Computed values

Ca13La3O14 (space group P4mm) | r2SCAN meta-GGA | atomic volume: 15.6 Å^3/atom
ZrTi$_{2}$C (space group P6$_{3}$/mmc) | r2SCAN meta-GGA | theoretical density: 5.28 g/cm³ | energy relative to competing phases: 31 meV per atom | cohesive energy (E$_{coh}$): 6.20 eV atom⁻¹ | DOS(E$_{F}$): 0.62 per eV per atom
elemental sulfur (space group R$\bar{3}$) | r2SCAN+D4 | bulk modulus K: 12 GPa [experimental value: S (orthorhombic, Fddd): bulk modulus = 7.7 GPa]
Na3AlF6 (space group P21/c) | GW (G0W0@r2SCAN) | calculated bandgap energy: 12.75 eV
Mn2SiO6 (space group Pbcn) | HSE06 hybrid DFT | largest atom-resolved magnetic moment: 2.55 μB | net magnetization: 0.00 T | energy of the lowest non-ferromagnetic order relative to the ferromagnetic state: -14 meV per magnetic atom
GdIn$_{2}$O$_{4}$ (space group R3m) | r2SCAN meta-GGA | largest atom-resolved magnetic moment: 6.85 μB | net magnetization: 0.00 T | energy of the lowest non-ferromagnetic order relative to the ferromagnetic state: -3 meV per magnetic atom
Nb$_{5}$CrC$_{5}$ (space group Cm) | r2SCAN meta-GGA | atomic volume: 11.9 Å^3/atom
K3In2 (space group P4132) | r2SCAN meta-GGA | net spin moment: 0.00 μB/atom
In2NbO5 (space group Pc) | r2SCAN meta-GGA | formation energy: -2.20 eV atom⁻¹
CuSi$_{3}$ (space group R$\bar{3}$m) | r2SCAN meta-GGA | formation energy: 0.04 eV atom⁻¹
Cd$_{3}$OsO$_{6}$ (space group Ia$\bar{3}$) | r2SCAN meta-GGA | net spin moment: 0.20 μB/atom
CaMgCo$_{2}$N$_{2}$ (space group P$\bar{4}$m2) | DFT (PBEsol) | atomic volume: 12.9 Å^3/atom